Computed values

According to HISS, In2GaAsPSb (Cm) has an average volume per atom of 26.9 A^3/atom.

At the GGA-PBEsol level, WMo2 (P-1) (-1.5% (010) biaxial strain) shows an average volume per atom of 15.2 A^3/atom.

At the MACE-MPA-0 (machine-learned potential) level, ZrTaHf2 (Fm-3m) shows an average volume per atom of 21.4 A^3/atom.

At the GGA-PBEsol level, Ti3Sn (I4/mmm) shows an average volume per atom of 17.4 A^3/atom.

At the HSE06+D3 level, HgPO2I (P21/m) shows an average volume per atom of 21.2 A^3/atom.

According to HSE06+D3(BJ), KSnFI2 (P21/m) (+1.5% biaxial strain in the (001) plane) has an average volume per atom of 30.5 A^3/atom.

According to DFT-LDA, MgCN2 (R-3m) has an average volume per atom of 10.6 A^3/atom.

At the GGA-PBEsol level, SrCaMg4Ga2Sn2 (Amm2) shows an average volume per atom of 24.7 A^3/atom.